DFT results

A 2D slab of WMoO6 (Pmn2_1) (1 layer) was studied in rVV10 (remark: doubtful), where its ionization potential equals 8.2 eV.
The (100) surface of Mn2Al5 (P4/mbm) (4.4 Å film) was studied in DFT (PBEsol) (remark: doubtful: it includes the strain energy of another functional's geometry), where its specific surface energy equals 1.8 J m⁻².
Within DFT-LDA, Au substituting for Ru in hcp Ru (P63/mmc) (4.17% Au) is found to have a mean density of states in a window of roughly ±0.4 eV centred on EF of 0.852 states/eV per atom.
A neutral Fe-on-Mn antisite in FeMn (Pm-3m) (32-atom cell) was studied in DFT (PBEsol), where its mean outward relaxation of the nearest neighbours around the defect equals -0.001 Å and its greatest distance moved by any host atom equals 0.011 Å.